First-principles data

compound  space group  functional  remark  energy difference ΔE with respect to the P3121 phase [meV/atom]
α-quartz silicon dioxide  No. 154  rSCAN  doubtful: it includes the strain energy of another functional's geometry  -0.01
zirconium dioxide  No. 12  DFT-LDA  doubtful: it includes the strain energy of another functional's geometry  -372.5